PET-OMat-S (machine-learned potential) predicts that Sr₂MgS₃ [P3̄m1] has a cell volume per atom of 24.3 Å^3/atom.
BEEF-vdW predicts that the (101) surface of SrNi4In2 [I4/mcm] (13.8 Å film) has a workfunction of 3.75 eV.
r2SCAN gives Ca₃Ga₂Ge₂(010) [Immm] (6.7-Å-thick slab) a mean NN distance of 2.729 angstrom, an extent of the slab's atomic coordinates along the surface normal of 5.052 angstrom and a shortest interatomic contact of 2.438 angstrom.
r2SCAN+SOC predicts that a neutral magnesium vacancy defect (v_Mg) in Ba₃MgAg₃ [P1̄] (28-atom supercell, referenced to the pure elements) (remark: doubtful: it includes the strain energy of another functional's geometry) has a ΔEf of 0.66 eV.
PBEsol predicts that SrAuP [P-6m2] has a N(E) within ~0.2 eV of EF of 0.286 states/eV per atom, a mean Fermi velocity ⟨vF⟩ of 4.100 10⁵ m/s, a Voigt–Reuss–Hill shear modulus of 37.92 GPa, a Young's modulus (Voigt–Reuss–Hill average) of 97.03 GPa, a C11 of 153.5 GPa and a C12 of 71.95 GPa.
HSE06 gives CaAuZn₃ [I4mm] a N(E) within ~0.2 eV of EF of 0.394 states/eV per atom.
r2SCAN gives CuGe₃As₄ [Pmn2₁] (remark: doubtful: the k-mesh, or the interpolation on it, may be too coarse) an a-axis length of 8.407 angstrom, a unit-cell parameter b of 6.645 angstrom and a unit-cell edge length c of 6.438 angstrom.
r2SCAN+D3(BJ)+SOC gives La substituting for Sr in SrAgCu2Sb2 [P-3m1] (1 in 4) a N(E) within ~0.4 eV of EF of 0.373 states/eV per atom.
BEEF-vdW gives InGa₃Al₂P₆ [C2] a theoretical largest Eg near the Fermi energy of 1.651 eV and a theoretical electronic gap between occupied and empty levels of 1.651 eV.
HSE06 gives a neutral B vacancy (site 2 of 3) in Fe3B7O13Cl [R3c] (48-atom cell) a theoretical electronic gap between occupied and empty levels of 0.547 eV, a net μ_spin per cell of 27 μB and a maximum spin magnetic moment on a single atom of 3.913 μB.
PBEsol gives a neutral fluorine vacancy defect (Va_F) (site 1 of 2) in BaInVF₆ [P3m1] (27-atom supercell) a net μ_spin per cell of 7 μB and a maximum spin magnetic moment on a single atom of 1.855 μB.
GAM predicts that CoPtNiCuAl4 [I4mm] has a theoretical electronic band gap of 0.00 eV.